Within PBEsol, a neutral arsenic-on-rhodium antisite defect (As(Rh)) in cubic Rh2As (#225) (24-atom cell) is found to have an average DOS within approximately ±0.4 eV of the Fermi level of 0.335 states/eV per atom. orthorhombic LiZrNbCu(010) surface (#25) (10.9 Å film) was studied in PBE, where its surface energy γ equals 1.33 J/m^2. AlAs was studied in PW91 (remark: doubtful: it includes the strain energy of another functional's geometry), where its E_form equals -0.53 eV/atom. As measured, AlAs (F-43m) has a formation enthalpy of -27.8 kcal/mol (298 K). A nanosheet of Mo3Se2S4 was studied in r2SCAN+rVV10 (remark: doubtful: it includes the strain energy of another functional's geometry), where its E_form equals -0.89 eV/atom. A neutral P vacancy (site 6 of 6) in GaAlP2 (P3m1) (36-atom cell, from the pure elements) was studied in rSCAN (remark: doubtful: it includes the strain energy of another functional's geometry), where its ΔEf equals 3.85 eV. Within WC, the (11-20) surface of SrAlSi (P-6m2) (8.5 Å film) is found to have an E_vac − EF of 3.69 eV. The (110) surface of KH (Fm-3m) (4.0 Å film) was studied in HSE06, where its computed lowest direct band-gap energy E_dir equals 3.644 eV. The (110) surface of TiVSi4 (F222) (4.1 Å film) was studied in PBE, where its average nearest-neighbor distance equals 2.498 Å, its film thickness measured between the outermost atomic centers equals 2.370 Å and its minimum distance between any two atoms equals 2.453 Å. Within RPBE, the (001) surface of rock-salt YBi (Fm-3m) (12.7 Å film) (remark: doubtful: it includes the strain energy of another functional's geometry) is found to have a surface energy γ of 0.37 J/m^2. Within PW91, a neutral carbon-on-silicon antisite defect (C(Si)) in tetragonal TiSi2C3 (#119) (54-atom cell) is found to have a computed largest gap near EF of 0.812 eV and a computed ε(lowest unoccupied) − ε(highest occupied) of 0.812 eV. GaAlAsSb (R3m) was studied in PET-OMAD-S (machine-learned potential), where its average volume per atom equals 25.9 A^3/atom. An arsenic-for-germanium substitution (As(Ge)) in a sheet of Al2GeI2 (1 in 7) was studied in LDA, where its E_vac − EF equals 4.74 eV. Within PBEsol, a neutral tantalum-site vacancy (V(Ta)) in cubic TaCoW2 (#216) (32-atom cell, from the pure elements) (remark: not the ground state) is found to have a ΔEf of 2.89 eV. Within HSEsol, a sheet of Sb2S3 (R-3m) (2 layers) is found to have an electron affinity χ of 5.15 eV. Within PET-OMat-S (machine-learned potential), tetragonal RhCoAl2 (#123) is found to have an elastic stiffness c44 of 118.2 GPa and an isotropic Poisson ratio (VRH) of 0.271. cubic ZrB12(001) surface (#225) (11.1 Å film) was studied in PBEsol, where its average nearest-neighbor distance equals 1.745 Å, its film thickness measured between the outermost atomic centers equals 9.721 Å and its minimum distance between any two atoms equals 1.639 Å.